Simulation summary

Compound	Symmetry	Theory	Minimum optical phonon frequency ω_min at the Γ point (imaginary modes negative) [cm⁻¹]
LiAlPtSn	F-43m, no. 216	GGA-PBEsol	117.7